Q: What does DFT-r2SCAN give for C14 Mg₂Ho?
A: The crystallographic density Dx is 4.63 g cm⁻³, the ΔE vs. competing phases is -3 meV/atom and the DOS at the Fermi level is 0.88 per eV per atom.

Task: estimate the r²SCAN+U, at the ground state's structure result for LuRbO₂ [P6₃/mmc].
Answer: estimated energy of the trivalent cerium 5d state below the bottom of the conduction band 0.53 eV

Q: What does a learned potential (on structures that it relaxed and DFT didn't) give for Li₄TeO₅ [P1̄] (ion: O, by: vacancy, directions: 1)?
A: The activation energy for oxygen migration by the vacancy mechanism along the most favourable path, from a machine-learned interatomic potential is 2.15 eV.

Q: What does r²SCAN+rVV10 give for Al₂NiY [Cmcm]?
A: The crystallographic density Dx is 4.76 g cm⁻³, the ΔE vs. competing phases is -40 meV/atom, the cohesive energy is 4.86 eV per atom and the DOS at the Fermi level is 0.38 per eV per atom.

Q: What does DFT-HSE06 give for Cu3Hg2Be2Ga3Te10 [C2]?
A: The calculated VBM–CBM gap is 1.35 eV.

Q: What does r²SCAN+rVV10 give for TlNb₈Hf₄Si₁₂Sb₈Te₄ [Cmmm]?
A: The crystallographic density Dx is 7.72 g cm⁻³, the ΔE vs. competing phases is 23 meV/atom, the cohesive energy is 5.26 eV per atom and the DOS at the Fermi level is 0.24 per eV per atom.

Task: estimate the DFT-r2SCAN result for Nb₁₁HfN₂₀(401̄) [Pm].
Answer: surface energy 1.01 J/m²

Task: estimate the DFT-r2SCAN result for PtNi₂V₂ [Immm].
Answer: maximum on-site magnetic moment 0.72 μ_B, magnetisation μ0M 0.00 T, magnitude of the spin polarization at the Fermi level 0.00 % and energy by which FM order is favored over the best competing order -5 meV per magnetic atom